crystal	system	method	remark	log10 of the reverse rate constant in s⁻¹ (250 °C)	log10 of the reaction probability per collision (250 °C)
a-Al2O3 (7.2 OH/nm²)	reaction C10H23OSi* + H2 → C10H24OSi + H* at a full inhibitor layer of (dimethylamino)dimethyl(octyl)silane (bound by SiMe2(nOct)(NMe2) + H* → SiC10H23* + C2H7N; 2.7 per nm²), 1.11 nm² slab cell, gas phase at 10 Pa	transition-state theory on ωB97M-V//r2SCAN+rVV10	r2SCAN+rVV10 missed its lab check on layers' densities and losses; crowded by its periodic images; one patch of a glass that a learned potential made; the slab has a lower form	11.2	-21.5